First-principles data

According to r²SCAN, interstitial Rh (Rh_i) in α-aluminium oxide (space group R-3c) (in the q = -1 charge state) (remark: such values missed their lab check, which had only other elements) has an initial-state chemical shift of the aluminum 2p binding energy for one atom 1.9 Å from the centre of the defect, referenced to the perfect lattice of -0.81 eV, an initial-state chemical shift of the aluminum 2p binding energy for one atom 2.0 Å from the centre of the defect, referenced to the perfect lattice of -0.21 eV, an initial-state chemical shift of the aluminum 2p binding energy for one atom 2.1 Å from the centre of the defect, referenced to the perfect lattice of -0.77 eV, an initial-state chemical shift of the aluminum 2p binding energy for one atom 2.3 Å from the centre of the defect, referenced to the perfect lattice of -0.89 eV and an initial-state chemical shift of the aluminum 2p binding energy for one atom 3.0 Å from the centre of the defect, referenced to the perfect lattice of 0.13 eV.